rev-vdW-DF2 gives the band of the antisymmetric Si-C stretch of CH3 bonded to Si (mixed with the rock of CH3 bonded to Si; symmetric Si-N stretch of NH bonded to two Si; the higher in wavenumber of 2 such; one mode per cell) at the reacting site after the step N-H* + SiMe3(NMe2) → N-SiMe3* + HNMe2 on α-cristobalite SiO₂(101) at a coverage of 4.9 NH₂ nm⁻² (1.6 nm² cell) (remark: not checked against measurements; one of several forms of this termination; the product may have lower forms) an out-of-plane IR intensity per cell of 0.0 km/mol.

RPBE//rev-vdW-DF2 predicts that the reaction IrCl(CO)3(g) + 1/2 chd(g) → Ir(s) + 1/2 C6H6(g) + 3 CO(g) + HCl(g) (chd: 1,3-cyclohexadiene) (remark: this method missed its lab check, putting depositions too far uphill) has a reaction energy without zero-point or thermal corrections of 1.90 eV, a ΔG_rxn (200 °C, each gas at 1 bar) of -0.24 eV, a ΔG_rxn (300 °C, each gas at 1 bar) of -0.64 eV and a ΔG_rxn (400 °C, each gas at 1 bar) of -1.03 eV.